reaction Rh(EtCp)(chd)* → Rh(cyclo[CH2CHCHCHCHCH])(EtCp)* + H* on Rh(111) precovered with 7.6 CO per nm², 1.57 nm² cell, chd: 1,3-cyclohexadiene / RPBE//rev-vdW-DF2 (remark: the top lies below the separated reactants or products) / difference in gas-referenced transition-state energy between the covered and clean surfaces (covered − clean) -0.24 eV
single W adatom on the Ru(0001) surface whose outermost layer is one-quarter Pd / DFT-PBEsol (remark: the same calculation in r2SCAN+rVV10 missed its lab check on metal adatoms; the added element's arrangement is assumed) / atomic adsorption energy with respect to the isolated atom (negative means binding) -7.773 eV
N(CH3)2 adsorbed on Al/Cu-terminated θ-CuAl2(101) / rev-vdW-DF2 (remark: this method missed its lab check) / formation energy (gas-phase references: CH<sub>4</sub>, NH<sub>3</sub>, H<sub>2</sub>) 0.79 eV
formation of neutral [Sc(C<sub>2</sub>H<sub>5</sub>O<sub>7</sub>P<sub>2</sub>)(H<sub>2</sub>O)<sub>4</sub>] plus H<sub>2</sub>O and H⁺ from the [Sc(C<sub>2</sub>H<sub>6</sub>O<sub>7</sub>P<sub>2</sub>)(H<sub>2</sub>O)<sub>5</sub>]⁺ cation in water, ligand, in any protonation state: 1-hydroxyethane-1,1-diphosphonate / ωB97M-V/SMD//B3LYP-D4 with 12 explicit outer waters (remark: this method missed its lab check; the method's mean absolute error on like measurements is 1.6 log units) / acidity constant pK_a at 25 °C 3.4 / standard reaction free energy ΔG° at 25 °C 19.3 kJ/mol
initially bare Mo(211), after adsorbing 8.3 N per nm², removal of one surface atom as Mo(g), 0.97 nm² cell / r2SCAN+rVV10 (remark: not checked against measurements; a rebuilt layer, which a real surface needn't reach; an upper bound; r2SCAN+rVV10's magnetism here may be an artefact) / minimum removal energy over the sites sampled, any ligands coming from the surface 6.63 eV
amorphous In-Ga-Zn-O (In:Ga:Zn = 1:3:2), Zn atom (bonded to 4 O; 2.44 Å from the defect) at interstitial H (charge +1; as a hydroxyl; nearest metals Zn at 2.4 Å, In at 2.5 Å, Zn at 2.6 Å, Ga at 2.8 Å and Zn at 3.5 Å) / LAK on r2SCAN geometries (remark: such values missed their lab check; a learned potential made the glass) / ⁶⁷Zn quadrupolar coupling constant C_Q 17.5 MHz
GaN [P6<sub>3</sub>mc, No. 186], Li replacing Ga at a screw-type threading dislocation with a c-type Burgers vector, pure screw, b = [0001] along its own line, minimum-energy core found, single defect in a cell 10.4 Å long along the line / DFT-r2SCAN (remark: this method missed its lab check in Si) / binding energy to the dislocation (positive = attractive) at a Fermi level 1.02 eV above the VBM 3.67 eV / binding energy to the dislocation (positive = attractive) at a Fermi level 2.25 eV above the VBM 1.43 eV
α-cristobalite SiO<sub>2</sub>(101) slab bearing 4.9 single silanols (≡Si-OH) per square nanometer of surface, band of the bend of OH bonded to Mg and Si (mixed with the Si-O stretch of OH bonded to Mg and Si; the lower in wavenumber of 2 such; one mode per cell) at the reacting site after the step Mg-O-H* + HfCl4 → Mg-O-HfCl3* + HCl (earlier: MgCp2 binds at O-H and loses Cp as CpH, then H2O replaces the grafted group's Cp with OH, releasing CpH), computational cell 1.6 nm² in area / rev-vdW-DF2 (remark: not checked against measurements; the product may have lower forms) / infrared band strength per cell for out-of-plane polarisation 19 km/mol
beta-Ga<sub>2</sub>O<sub>3</sub> [C2/m, No. 12], Li<sub>Ga</sub> defect, charge 0, spin 1, on the Ga site with 4 O at a mean 1.84 Å, about C1 symmetry, nucleus: O with 2 Ga at 1.89 to 2.01 Å and 1 Li at 1.94 Å, 2.98 Å from the atom with the most spin / r2SCAN on HSE06 geometries (remark: in a test radical the isotropic part was over 25% off the all-electron value) / ¹⁷O isotropic hyperfine coupling constant -50.9 MHz / A<sub>dip</sub>(¹⁷O) (A∥ = A<sub>iso</sub> + 2A_dip) -58.1 MHz
pristine InP(110), Cl atom (bonded to Mo; Cl-Mo 2.28 Å) of intact adsorbed MoO2Cl2, surface coverage 0.68 nm⁻² / r2SCAN ΔSCF on r2SCAN+rVV10 geometries (remark: not checked against measurements) / initial-state contribution to the Cl 2p3/2 core-level shift relative to Cl bonded to Mo in gas-phase MoO<sub>2</sub>Cl<sub>2</sub> -0.99 eV
amorphous In-Ga-Zn oxide (In:Ga:Zn = 1:1:2), Ga atom (bonded to 4 O; 3.39 Å from the defect) at interstitial H (charge +1; as a hydroxyl; nearest metals Zn at 2.4 Å, Zn at 2.6 Å, Ga at 2.6 Å, In at 2.8 Å and Ga at 2.8 Å) / HSE06 on r2SCAN geometries (remark: such values missed their lab check; a learned potential made the glass) / ⁷¹Ga quadrupolar coupling constant C_Q -9.8 MHz
HfO<sub>2</sub>(001) (monoclinic, aminated, 3.8 bridging NH<sub>2</sub> + 3.8 bridging OH per nm²), surface Hf atom (bonded to 6 O, and to O of the adsorbate; 1.6 Å below the adsorbate-free surface's top heavy atom) beside reacted HCOOH (split into CHO2 (on Hf) and H (on N)), surface coverage 0.95 nm⁻² / PBEsol ΔSCF on r2SCAN+rVV10 geometries (remark: its lab check passed, but had no case like this; the surface is metastable, as it has a lower form; its calibration, in a metal, may not carry over; other products may be lower; less sure for a transition metal in a compound) / Hf 4f7/2 binding energy (referenced to the vacuum level of the adsorbate-free surface, calibrated to one measured line) 20.51 eV
anatase TiO<sub>2</sub>, Al<sub>Ti</sub> defect, spin-polarized, total moment 1 μB at charge state 0 and 0 μB at charge state -1 / DFT-r2SCAN (remark: the same atoms are lower as another defect; the host also self-traps holes; from an extrapolated curve; such barriers missed their lab check, and real ones can be far lower) / ΔE<sub>b</sub> for hole capture, q = -1 (classical, from potential energy curves along the configuration coordinate) 0.14 eV / E<sub>b</sub> (Marcus), hole capture, q = -1 0.18 eV
gaseous InMe(NEt2), name: (diethylamido)(methyl)indium / CCSD(T)//ωB97X-D3(BJ) (remark: not checked against measurements) / vertical ionization energy 7.00 eV / first adiabatic ionization energy 5.72 eV / vertical electron affinity (VEA) 1.15 eV / adiabatic electron affinity E<sub>ea</sub> 1.67 eV / anion VDE 1.94 eV
tetragonal rutile SnO<sub>2</sub>, Ni<sub>i</sub> defect, charge state +2, 2 unpaired electrons, free-carrier scattering neglected, directionally averaged / PBEsol (partly with r2SCAN force constants) + T-matrix and Boltzmann transport (remark: the same calculation in r2SCAN missed its lab check on dopants that give free carriers; the defect's scattering is probably a little low; leaves out scattering by the defect's spin or reorientation) / phonon thermal conductivity at 300 K and a defect density of 1 × 10¹⁷ cm⁻³ 38.3 W m⁻¹ K⁻¹ / phonon thermal conductivity at 300 K and a defect density of 1 × 10¹⁸ cm⁻³ 38.2 W m⁻¹ K⁻¹ / lattice heat conductivity for 1 × 10¹⁹ defects per cubic centimeter at 300 K 36.6 W m⁻¹ K⁻¹ / 300 K lattice thermal conductivity at a defect density of 1E20 cm-3 27.6 W m⁻¹ K⁻¹ / lattice thermal conductivity at 300 K for a defect concentration of 1 × 10²¹ cm⁻³ 13.0 W m⁻¹ K⁻¹
hydroxylated hexagonal La2O3(0001), with 10.0 OH per nm², C atom (bonded to 3 H and C) of intact adsorbed acetic acid, coverage 0.83 per nm² / PBEsol ΔSCF on r2SCAN+rVV10 geometries (remark: not checked against measurements; one of several forms of this termination; the surface is metastable, as it has a lower form; at best metastable, as a reacted form is lower; a bond of the surface opens; a little less sure, as it converged slowly) / C 1s core-electron binding energy shift (ΔCEBE) relative to C bound to 3 H and C in an isolated AcOH molecule -2.64 eV
amorphous Ga-Zn oxide (Ga:Zn = 1:1), O atom (bonded to 4 Zn; 3.28 Å from the defect) at an O vacancy holding one H (charge +1; as H on metal; the missing O was bonded to 1 Ga and 3 Zn; nearest metals Ga at 1.9 Å, Zn at 2.1 Å, Zn at 2.7 Å, Ga at 2.8 Å and Zn at 3.1 Å) / LAK on r2SCAN geometries (remark: such values missed their lab check; a learned potential made the glass) / ¹⁷O quadrupole coupling C_Q (eQV_zz/h) -1.99 MHz
Ti–N bond cleavage in TiF<sub>3</sub>-NH<sub>2</sub> (a cluster model of an oxidized titanium nitride surface) by HF<sub>2</sub>⁻ in aqueous solution, 3 additional explicit waters, etchant concentration 1 mol/L, via initial coordination of the entering group to the metal / PBE0-D3(BJ)/SMD//B3LYP-D4 (remark: this method missed its lab check; includes the metal's uptake of water; the metal may hold too few waters) / Gibbs energy change ΔG for forming the prereaction complex from the separated reactants at 25 °C -90.3 kJ/mol / ΔG‡(TS1) vs. separated reactants (Ti–F formation, 25 °C) -56.5 kJ/mol / Gibbs free energy of the intermediate (bond intact, new non-water ligand on the metal) relative to the separated reactants at 25 °C -111.5 kJ/mol / ΔG<sub>TS2</sub> relative to the free reactants (Ti-N breaking, T = 25 °C) -65.7 kJ/mol / relative free energy of the product complex (PC) at 25 °C, with the sum of the isolated reactants set to zero -139.9 kJ/mol
Cr at the Cu(111)/TaN(0001) coincidence interface with Ta-terminated WC-type TaN, substitutional at the Cu site under greatest compression, 0.66 nm² per solute, 4:3 supercell matching, rotation 30°, in-plane strain in TaN of -0.6% and -0.6% / DFT-r2SCAN (remark: not checked against measurements; an idealized interface, with no sites tried inside the TaN) / E<sub>seg</sub> relative to a substitutional site in bulk Cu (negative if bound) -0.03 eV
β-Si<sub>3</sub>N<sub>4</sub> (10-10) surface without adsorbates, O atom (in C2H3O2; bonded to C, and to Si of the surface; one of 2 alike) of reacted acetic acid (split into C2H3O2 (on Si) and H (on N)), surface coverage 0.76 nm⁻² / HSE06 ΔSCF on r2SCAN+rVV10 geometries (remark: not checked against measurements; other products may be lower; less sure, as electrons probably drifted into a level that the hole pulls down) / chemical shift ΔE<sub>b</sub> of the oxygen 1s binding energy relative to oxygen bonded to carbon in AcOH vapour 2.21 eV
bilayer of GaSe-type GaInS2 (S-Ga-In-S from the bottom) on HfSe2 in AbC AbbA stacking, stacking written from the bottom layer up, anion sites capitalized, lattice mismatch fully accommodated by strain / DFT (LDA) (remark: not checked against measurements) / VB edge position relative to E<sub>vac</sub> on the upper side -5.926 eV / conduction band minimum relative to the top vacuum level -5.679 eV
NiSi<sub>2</sub> [Fm-3m, No. 225], Hf<sub>Ni</sub> defect, element-rich limits at μ<sub>i</sub> = μ<sub>i</sub>(pure element) or where a vacancy formation energy reaches zero, other compounds neglected / DFT-r2SCAN (remark: not checked against measurements) / Hf impurity formation energy in the Ni-rich limit, referenced to bulk Hf 2.77 eV / Hf impurity formation energy in the Si-rich limit, referenced to bulk Hf 2.43 eV
uncovered (111) face of copper, O atom (bonded to C; one of 3 alike) of intact adsorbed tricarbonyl(1,3-cyclohexadiene)ruthenium, surface coverage 1.14 nm⁻² / r2SCAN ΔSCF on r2SCAN+rVV10 geometries (remark: not checked against measurements; partly dissociated, with a bond stretched by over 18%; at best metastable, as a reacted form is lower) / core-level O 1s binding-energy shift (relative to O bonded to C in gaseous Ru(chd)(CO)3, after adding the adsorbate-free surface's work function) -2.40 eV / initial-state part of the O 1s shift (relative to O bonded to C in gaseous Ru(chd)(CO)3, after adding the adsorbate-free surface's work function) 0.23 eV / final-state (screening) part of the O 1s shift (relative to O bonded to C in gaseous Ru(chd)(CO)3, after adding the adsorbate-free surface's work function) -2.63 eV
iPrOH adsorbed on fluorinated wurtzite ZnO(10-10), with 11.9 F per nm², 0.75 intact molecules per nm² / HSE06-D3//r2SCAN+rVV10 (remark: not checked against measurements; the surface is metastable, as it has a lower form; a bond of the surface opens) / adsorption energy E<sub>ads</sub> (negative = exothermic) -1.15 eV